Simulation summary

Formula, System, Functional, Remark, "E_seg,min (from a bulk Cu substitutional site, negative if bound) [eV]"
Ti at the Σ7 (111) twist grain boundary in fcc Cu, one solute atom per 1.16 nm², GGA-PBEsol, the same calculation in r2SCAN missed its lab check, -0.21